formula  space group  functional  remark  enthalpy of mixing ΔH_mix from the Pna21 end members ZnSiN₂ and MgSiN₂ [meV atom⁻¹]
MgZnSi₂N₄  No. 7  PET-MAD-S 1.6 (machine-learned potential)  -  -4.019
Mg₃ZnSi₄N₈  No. 1  DFT-PBE  doubtful: it includes the strain energy of another functional's geometry  0.009